First-principles data

optB88-vdW//rev-vdW-DF2 run on the reaction Rh(EtCp)(chd)* + O* → Rh(cyclo[C(CHCH3)CHCHCHCH])(chd)* + OH* on Rh(211) precovered with 7.9 O per nm², 1.78 nm² cell, chd: 1,3-cyclohexadiene (remark: the same calculation in rev-vdW-DF2 missed its lab check on clean surfaces' barriers; the layer rearranges into a higher form than its reference, and a lower one may exist; the clean surface's cell may differ in width; it binds differently on the clean surface) finished: coverage-induced shift of the transition-state energy from its clean-surface value, both relative to the gas phase = 1.68 eV